Computed values

Within LDA, Ce-doped tetragonal Hf0.5Zr0.5O2 (P42/nmc) with 6.25% of the cation sites substituted (epitaxially strained to the (111) plane of the polar phase at +3% biaxial strain, in its own lowest-energy orientation, single Hf15Zr15Ce2O64 SQS) (remark: the same calculation in r2SCAN+rVV10 missed its lab check; the tetragonal cell is distorted, and is tetragonal only on average) is found to have a mean strain-clamped static permittivity, electronic plus ionic of 27.2, a static κ normal to the film at fixed strain, fourfold axis about 55° off the film normal of 24.2, a smallest eigenvalue of the static ε_r tensor at zero strain change of 20.9, a second-largest principal static permittivity at constant strain of 28.5 and a largest principal static ε_r at constant strain of 32.3.
An In atom (neighbours O at 2.09, 2.17, 2.18, 2.22, 2.23 and 2.30 Å; nearest metal In at 3.22 Å; 7.03 Å from the defect) at an O vacancy holding one H (charge 0; as H on metal; the missing O was bonded to 2 In and 2 Ga; nearest metals Ga at 2.0 Å, In at 2.3 Å, Ga at 2.4 Å, In at 2.4 Å and Ga at 3.4 Å) in a-In-Ga-O (cation ratio In:Ga = 3:1) was studied in HSE06 on r2SCAN geometries (remark: a learned potential made the glass; it may ionize in a larger cell; this form is never the stable one in HSE06), where its local s spin magnetization inside the PAW sphere equals 0.002 electrons, its on-site p spin magnetisation within the PAW radius equals 0.000 electrons and its d-orbital spin population in the atom's PAW sphere equals 0.000 electrons.
An Al atom (bonded to 3 C, and to 3 O of the surface) of intact adsorbed AlMe3 on bare α-Al2O3(0001) (coverage 0.73 per nm²) was studied in PBEsol ΔSCF on r2SCAN+rVV10 geometries (remark: its lab check passed, but had no case like this; its calibration, in a metal, may not carry over; at best metastable, as a reacted form is lower), where its Al 2p3/2 BE (vs. E_vac of the adsorbate-free surface, one-point calibration to experiment) equals 79.63 eV.
one Hf atom on a defect-free, freestanding hexagonal SiO2 bilayer was studied in RPBE on r2SCAN+rVV10 geometries (remark: the same calculation in r2SCAN+rVV10 missed its lab check), where its transition-state energy for penetration relative to the free atom equals 0.74 eV.
the aqueous oxidation of the Si-Si bond of Si(AsH2)(SiH3)(OH)-SiH3 (a cluster model of silicon with arsenic) by HO2⁻ (3 further explicit waters, etchant at 1 mol/L, multistep oxidation) was studied in LC-ωPBE-D3(BJ)/SMD//B3LYP-D4 (remark: this method missed its lab check; the change with temperature is unreliable), where its per-bond log10 TST rate (rate in s⁻¹) for 1 M etchant at T = 80 °C equals 5.3.
A defect pair of a fluorine dopant on a nitrogen site and a boron dopant on a gallium site (FN–BGa) in gallium nitride (GaN) (0 charge state, C_3v configuration) was studied in PBEsol at r2SCAN's lattice, where its fluorine–boron bond distance in the defect center equals 1.450 Å.
The band of the O-H stretch of hydrogen-bonded OH bonded to Si (the highest in wavenumber of 3 such; one mode per cell) at the reacting site after the step O-H* + Hf(NEtMe)4 → O-Hf(NEtMe)3* + HNEtMe on amorphous SiO2 with 4.1 OH/nm² (in-plane cell area of 1.5 nm²) was studied in r2SCAN+rVV10 (remark: such values missed their lab check in r2SCAN+rVV10; one small patch, and a learned potential made the glass; the product may have lower forms), where its harmonic frequency equals 3440 cm-1 and its ν̃_harm with H replaced by ²H equals 2505 cm-1.
Si–C bond cleavage in the SiC or SiCO cluster model Si(OH)3-CH2SiH3 by OH⁻ in aqueous solution (1 M etchant, 3 more waters treated explicitly, associative channel) was studied in B3LYP-D4/C-PCM (remark: this method missed its lab check), where its G(top) − G(bottom) at 25 °C for the two points that set the ωB97M-V barrier equals 126.0 kJ mol⁻¹.
the surface obtained by adsorbing 5.2 HBr per nm² on the bare (101) face of anatase TiO2 (surface area of 1.16 nm² per cell) was studied in RPBE//r2SCAN+rVV10, where its E_vac(modified) − E_vac(unmodified), each relative to the potential deep in the slab equals 0.81 eV.
Within r2SCAN+rVV10, the P21/c monoclinic phase of ZrO2 with Mg dopants at 3.12% of cation sites and charge-neutralizing O vacancies at 1.56% of sites (epitaxially strained to the (001) plane of the polar phase at +1% biaxial strain, in its own lowest-energy orientation, single Zr31MgO63 SQS) (remark: not checked against measurements) is found to have a computed E_g (counting any defect levels) of 4.0 eV.
An O atom (bonded to 2 In and 1 Ga; 4.00 Å from the defect) at an O vacancy holding one H (charge +1; as H on metal; the missing O was bonded to 4 In; nearest metals In at 2.0 Å, In at 2.1 Å, In at 2.2 Å, In at 2.8 Å and In at 3.7 Å) in amorphous In-Ga-Zn oxide (In:Ga:Zn = 4:1:1) was studied in LAK on r2SCAN geometries (remark: such values missed their lab check; a learned potential made the glass), where its oxygen-17 quadrupolar coupling C_Q equals 4.95 MHz.
The band of the antisymmetric Hf-O stretch of O bonded to three Hf (mixed with the antisymmetric Hf-O stretch of O bonded to two Hf; one mode per cell) at the reacting site after the step O-H* + O-HfCl3* → (O)2HfCl2* + HCl (earlier: HfCl4 binds at O-H and loses Cl as HCl) on hydroxylated monoclinic HfO2(-111), with 2.3 terminal OH and 2.3 bridging OH per nm² (1.3 nm² cell) was studied in r2SCAN+rVV10 (remark: the product may have lower forms; less sure, as it couples to atoms that were held), where its relative weight of the specified vibration in the band equals 55 %.
Within r²SCAN, a hydrogen dopant on a nitrogen site (HN) in cubic boron nitride (BN) (No. 216) (charge state +2) is found to have a nearest-neighbor H–B distance of 1.45 Å, a spring constant for stretching between hydrogen and the closest boron atom of -1.5 eV/Å², a d(H–B) for the 2nd–4th nearest B atoms of 1.91 Å and a bond-stretching force constant between hydrogen and each of its 2nd to 4th closest boron atoms of -3.1 eV/Å².
Within r2SCAN ΔSCF, an O atom (neighbours Zn at 1.99 Å (which has 4 O), In at 2.06 Å (5 O), In at 2.18 Å (6 O); 2.84 Å from the defect) at an O vacancy holding one H (charge -1; as H on metal; the missing O was bonded to 2 In and 2 Zn; nearest metals Zn at 1.5 Å, In at 2.1 Å, In at 2.2 Å, Zn at 2.4 Å and In at 3.4 Å) in a-InGaZnO (In:Ga:Zn = 2:1:1) (remark: not checked against measurements; a learned potential made the glass; it may ionize in a larger cell; metals trap two of the electrons, and in HSE06 such forms are almost never as stable as charge +1; without the cell's charged background, about 0.2 eV higher per unit of positive charge) is found to have an O 1s binding energy relative to the average for oxygen in the defect-free film of -0.87 eV.
Within r2SCAN+rVV10, the reaction Mo(cht)(CO)3 → Mo(cht)(CO)2* + CO* (Mo(cht)(CO)3 = tricarbonyl(cycloheptatriene)molybdenum) at a full inhibitor layer of butylphosphonic acid (bound by BuPO3H2 → PC4H10O3* + ½ H2; 5.6 per nm²), less one molecule per cell, on bare TiN(100) slab (A = 1.78 nm² per cell) (remark: not checked against measurements; a surface atom is drawn up, over an unknown barrier; from a constrained structure, not a true saddle; its electronic state is in doubt) is found to have a ΔE‡ (from the adsorbed state) of 8.25 eV.
Within rev-vdW-DF2, CH2NH* decomposition to CH2N* + H* on the Si termination of C49-TiSi2(021) in the a < c < b cell setting (remark: not checked against measurements; the surface itself rearranges) is found to have an energy of reaction with all species adsorbed separately of -0.29 eV.